First-principles data

## CaBeAsH in R-3m
HSE06 hybrid DFT results
calculated Eg^dir: 2.81 eV
calculated Eg^SOC: 1.32 eV

## ZrTb₂S₅ in Pnma, No. 62
r2SCAN meta-GGA results
remark: 4f levels left out
calculated Eg^dir: 1.50 eV

## BaH₂I in Amm2, No. 38
HSE06 hybrid DFT results
calculated Eg^dir: 4.10 eV
calculated Eg^SOC: 3.96 eV
calculated SOC-corrected minimum direct gap: 3.99 eV

## CsCaCuH4 in P21/m
HSE06 hybrid DFT results
calculated Eg^dir: 3.79 eV
calculated Eg^SOC: 3.41 eV

## C18H12N6 in P-1
HSE06 hybrid DFT results
calculated Eg^dir: 3.95 eV
calculated Eg^SOC: 3.85 eV

## Ir₂VScSb₂ in Pmn2₁, No. 31
r2SCAN meta-GGA results
calculated Eg^dir: 0.73 eV
calculated Eg^SOC: 0.31 eV

## Fe2HBr6 in P-1
HSE06 hybrid DFT results
calculated Eg^dir: 2.13 eV

## Ca2GeO4 in Pnma
HSE06 hybrid DFT results
calculated Eg^dir: 5.56 eV
calculated Eg^SOC: 5.46 eV